First-principles data

| compound | symmetry | functional | bulk modulus [GPa] |
|---|---|---|---|
| Zr3AlN | No. 63 | r2SCAN | 146 |